Simulation summary

gas-phase dissociative electron attachment e⁻ + ZnEt(NHtBu) → ZnEt + NHtBu⁻ by PBE0-D3(BJ)//ωB97X-D3(BJ) (remark: not checked against measurements) => thermochemical threshold energy at 0 K 2.55 eV
gas-phase dissociative electron attachment e⁻ + GaMe3(OMe2) → GaMe2(OMe2)⁻ (as loosely held pieces) + CH3 by PBE0-D3(BJ)//ωB97X-D3(BJ) (remark: not checked against measurements) => thermochemical threshold energy at 0 K 2.50 eV
the gas-phase dissociative electron attachment e⁻ + SiMe2 → SiMe⁻ + CH3 by r2SCAN-D4//ωB97X-D3(BJ) (remark: not checked against measurements) => thermochemical threshold energy at 0 K 1.91 eV
gas-phase ion-pair dissociation e⁻ + RuF3(OH) → RuF2(OH)⁺ + F⁻ + e⁻ by CCSD(T)//ωB97X-D3(BJ) (remark: not checked against measurements; a ground state's spin is unsure) => thermochemical threshold energy at 0 K 9.91 eV
the gas-phase dissociative ionization e⁻ + MoCl4(OMe) → MoCl4⁺ + OCH3 + 2 e⁻ by B2GP-PLYP-D3(BJ)//ωB97X-D3(BJ) (remark: not checked against measurements) => thermochemical threshold energy at 0 K 11.09 eV
e + NiPr2 → H + (CH3)2CHNC(CH3)2+ + 2e (dissociative ionization, gas phase), parent molecule: diisopropylaminyl radical by r2SCAN-D4//ωB97X-D3(BJ) (remark: not checked against measurements) => thermochemical threshold energy at 0 K 9.16 eV
appearance of Cl⁺ from gaseous CuFCl under electron impact (co-products: CuF + 2 e⁻) by PBE0-D3(BJ)//ωB97X-D3(BJ) (remark: not checked against measurements; the double hybrid and the other functionals disagree) => thermochemical threshold energy at 0 K 16.00 eV
the gas-phase dissociative electron attachment e⁻ + MoOCl(OiPr) → MoOCl + OiPr⁻ by PBE0-D3(BJ)//ωB97X-D3(BJ) (remark: not checked against measurements) => thermochemical threshold energy at 0 K 2.46 eV